DFT results

## Ti$_3$Co$_4$Ga (R$\bar{3}$m)
r²SCAN, from the Fermi surface results
mean plasma frequency: 2.38 eV

## Ti$_5$VRh$_6$ (P4/mmm)
DFT (r2SCAN) results
bulk modulus: 197 GPa

## La$_4$Ru (I4$_1$/amd)
DFT-PBEsol results
shear modulus: 16 GPa
Young's modulus: 43 GPa

## Ag2CuPTe4 (I-4, no. 82)
r²SCAN+rVV10 results
density: 6.04 g/cm³
energy above competing phases: 88 meV/atom
cohesive energy: 2.99 eV/atom
states at Fermi level: 0.01 per eV per atom

## CsGaS3 (P21/c)
a learned potential, on slabs that it relaxed and DFT didn't results
mean surface energy of the equilibrium shape, from slabs that a learned potential relaxed and DFT didn't: 0.24 J/m²
share of the equilibrium shape on its main form of face, from slabs that a learned potential relaxed and DFT didn't: 52 %
flatness of the equilibrium shape, from slabs that a learned potential relaxed and DFT didn't: 1.07
elongation of the equilibrium shape, from slabs that a learned potential relaxed and DFT didn't: 3.12
sphericity of the equilibrium shape, from slabs that a learned potential relaxed and DFT didn't: 0.79

## (10$\bar{1}$1) Hf$_3$Os$_3$GeSb$_2$ surface (P$\bar{6}$2m)
DFT (r2SCAN) results
surface energy: 1.39 J/m2

## (10$\bar{1}$2) 1T-MoS$_2$ surface (P$\bar{3}$m1)
r²SCAN+rVV10 results
remark: perhaps lowered by a distortion
surface energy: 0.31 J/m2

## (102) FeCo$_2$ surface (P4/mmm)
RPBE results
surface energy: 2.20 J/m2

## GaV$_3$O$_9$ (C2/c), neutral vanadium vacancy (Vac$_{V}$), V-rich regime
r²SCAN+U results
formation energy: 10.50 eV

## TmPt$_2$Cu (P4/mmm)
DFT (r2SCAN) results
bulk modulus: 169 GPa

## Zn8In7GeP8S8 (R3m)
B3LYP results
density: 4.13 g/cm³
energy above competing phases: 87 meV/atom

## Na4(O2)3 (Cc)
hybrid DFT (HSE06) results
net magnetic moment: 0.10 μB/atom

## (20$\bar{2}$1) ThNi$_2$Al$_3$ surface (P6/mmm), NM calculation
DFT (r2SCAN) results
work function: 3.82 eV

## Nb2Pd (Fmmm)
DFT (r2SCAN) results
formation energy: -0.24 eV/atom

## ordered Hg$_{0.25}$Zn$_{0.75}$O (Pmn2$_1$), neutral Zn vacancy (V$_{Zn}$), Zn-rich regime
DFT (r2SCAN) results
formation energy: 5.66 eV

## ternary skutterudite Co$_2$Sn$_3$Se$_3$
DFT (r2SCAN) results
density: 7.11 g/cm³
energy above competing phases: -4 meV/atom
cohesive energy: 3.70 eV/atom

## RhZn$_{16}$Sn$_{15}$As$_{24}$N$_8$ (P1)
DFT (r2SCAN) results
shear modulus: 38 GPa
Young's modulus: 98 GPa

## (102) YB$_2$C$_2$ surface (P4/mbm)
r²SCAN+rVV10 results
surface energy: 2.13 J/m2

## alpha-Ta$_5$Si$_3$ (I4/mcm)
phonons alone in r²SCAN, at 300 K results
mean free path of electrons at 300 K in r2SCAN: 4.5 nm

## Ti$_3$GaO (Cmcm)
DFT (r2SCAN) results
elongation of the equilibrium shape: 1.13
flatness of the equilibrium shape: 1.02
share of the equilibrium shape on its main form of face: 41 %
mean surface energy of the equilibrium shape: 1.918 J/m²
formation energy of a 5 nm particle: -1.249 eV per atom
sphericity of the equilibrium shape: 0.93

## RuTeSe (P213), (110) surface
r²SCAN+rVV10 results
surface energy: 1.46 J/m2

## Mg$_{15}$NiS$_{16}$ (I4/mmm), NM calculation
r²SCANh results
theoretical band gap: 1.31 eV

## Gd$_3$Sn (Pm$\bar{3}$m)
DFT (r2SCAN) results
density: 8.41 g/cm³
energy above competing phases: 20 meV/atom
cohesive energy: 4.36 eV/atom
states at Fermi level: 0.47 per eV per atom

## Ag$_8$Hg$_3$Ge$_4$OsTe$_8$S$_8$ (C2)
r²SCAN+rVV10 results
density: 6.36 g/cm³
energy above competing phases: 131 meV/atom
cohesive energy: 3.13 eV/atom
states at Fermi level: 0.18 per eV per atom